PBEsol ΔSCF on r²SCAN+rVV10 geometries gives a Pt atom (in C8H13Pt; bonded to 7 C, and to Ge of the surface) of reacted Pt(MeCp)Me3 (split into C8H13Pt (on Ge) and CH3 (on Ge)) on unpassivated germanium (100) in the p(2×2) tilted-dimer structure (coverage 0.78 per nm²) (remark: its lab check passed, but had no case like this; its calibration, in a metal, may not carry over; other products may be lower; less sure for a transition metal in a compound) a Pt 4f7/2 binding energy (referenced to the vacuum level of the adsorbate-free surface, calibrated to one measured line) of 77.69 eV.

r²SCAN on HSE06 geometries predicts that Se on C's site in C [Fd-3m] (charge +1, spin 1/2, about Cs symmetry, nucleus: C with 4 C at 1.52 to 1.56 Å, 2.46 Å from the atom with the most spin) (remark: in a test radical the isotropic part was over 25% off the all-electron value) has a ¹³C isotropic hyperfine parameter a_iso of 43.6 MHz and a ¹³C anisotropic hyperfine parameter b (A∥ = a + 2b) of 0.62 MHz.

hybrid DFT (HSE06) gives a Tc-on-Ga substitution in gallium nitride (GaN) (charge +2, spin 1, about C3v symmetry, nucleus: Ga with 4 N at 1.93 to 2.03 Å, 3.26 Å from the atom with the most spin, mean of 3 alike) (remark: the isotropic part lacks core polarization) a ⁶⁹Ga principal hyperfine coupling constant (smallest in magnitude) of 16.4 MHz, an intermediate-magnitude principal value of the ⁶⁹Ga hyperfine tensor of 16.5 MHz and a largest-magnitude principal value of the ⁶⁹Ga hyperfine tensor of 25.4 MHz.

LC-ωPBE-D3(BJ)/SMD//B3LYP-D4 predicts that acid hydrolysis of the Si–O bond in the low-k organosilicate cluster model Si(CH3)(OH)2-OSiH3 by aqueous H3O⁺ (6 further explicit waters, etchant at 1 mol/L, associative path) (remark: this method missed its lab check; the change with temperature is unreliable; probably too high, as the hydronium must stay beside the bond) has a log10 of the Eyring rate constant per bond (s⁻¹) at 80 °C and 1 M etchant of -0.2 and a log10 of the Eyring rate constant per bond (s⁻¹) at 160 °C and 1 M etchant of 0.6.

LAK on r²SCAN geometries gives hexagonal SiC (4H, P6₃mc) with 1.3×10²¹ Tl atoms/cm³ occupying 2.78% of the C positions (periodic array of neutral dopants, site beside 4 Si (hexagonal), at the undoped r2SCAN lattice, site symmetry 3m, no spin-orbit coupling) (remark: not checked against measurements; another form is close in energy, and other methods may prefer it) a shift of the lowest majority-spin component of the split CBM relative to the undoped CBM of -0.123 eV, a spectral weight of the lowest level arising from conduction-band-edge splitting in the majority-spin channel of 58 %, a shift of the second-lowest majority-spin component of the split CBM relative to the undoped CBM of 0.111 eV and a spectral weight of level 2 (second-lowest in energy) of the split conduction band edge, majority spin of 26 %.

HISS predicts that an O vacancy with added 2 F near the interface of SiO2 on Si(001) (model 2) (5.2 Å into the amorphous SiO2 from interface 1) (remark: one site in one model; not checked against measurements) has a reaction energy ΔE for passivation with a reservoir of F2 molecules (Fermi level in the middle of the silicon band gap, negative when exothermic) of -10.37 eV and a passivation reaction energy (negative if exothermic) from 2 HF, releasing H2 (Fermi level at mid-gap of Si) of -4.29 eV.

DFT (r2SCAN) predicts that Pd diffusion along the Σ7 (21-30)[0001] symmetric tilt grain boundary in hcp Ru (remark: this method missed its lab check) has an energy difference between substitutional Pd and the most stable state of Pd there of 0.00 eV, a relative energy of the substitutional Pd–vacancy pair on Ru sites, referenced to the most stable Pd state there of 1.17 eV and an energy penalty for Pd as an interstitial or interstitialcy relative to its most stable state there of 1.32 eV.

TASK predicts that N_O defect near the interface between amorphous Al2O3 and the amorphous InGa3Zn2O8 beneath it (5.2 Å into the amorphous Al2O3 from interface 1, at a site bonded to 4 Al) (remark: one site in one model; the same calculation in HSE06 missed its lab check) has a (0/-1) charge transition level above the a-InGa3Zn2O8 VBM of 1.47 eV.

DFT (r2SCAN) gives an O self-interstitial next to a Nb-on-Hf substitution in monoclinic HfO2 (charge -1) (remark: such values missed their lab check, which had only other elements; the frozen core may make Hf's shifts 10 to 20% too large) an initial-state Hf 4f BE shift vs. pristine bulk (one atom, 2.6 Å from defect center) of -0.20 eV and an initial-state Hf 4f BE shift vs. pristine bulk (one atom, 2.7 Å from defect center) of 0.15 eV.

DD-PBE0 on HSE06 geometries predicts that Te at a substitutional site next to Al at a substitutional site in Si (charge 0, spin 1/2, about C3v symmetry, nucleus: Si with 4 Si at 2.35 to 2.36 Å, 5.77 Å from the atom with the most spin, mean of 3 alike) (remark: the cell is far too small for this state; the isotropic part lacks core polarization) has an isotropic part of the ²⁹Si hyperfine tensor of -21.7 MHz and a b(²⁹Si) (A∥ = a + 2b) of -0.19 MHz.

DFT (r2SCAN) gives interstitial Ca in rhombohedral LaAlO3 [R-3c] (in the lowest form on its migration path) (remark: rough, as the host's stress is far from linear; a rival form or path lies close; not checked against measurements) a lowest of the three principal elastic dipole components, charge +2, Fermi level pinned to the VBM (positive = lattice dilation) of 22.3 eV, a middle principal elastic dipole moment at charge +2, Fermi level at VBM (sign convention: positive expands the crystal) of 26.9 eV and an elastic dipole tensor, max. principal value (q = +2, E_F at VBM, > 0 for expansion) of 45.4 eV.

PW6B95-D3(BJ)//ωB97X-D3(BJ) gives the reactant complex (RC) for the ligand-exchange reaction AlH(CH3)2 + SiH(CH3)3 → AlH2(CH3) + Si(CH3)4 in the gas phase (singlet) (remark: not checked against measurements) a ΔH(298 K) relative to separated reactants of -36.9 kJ/mol.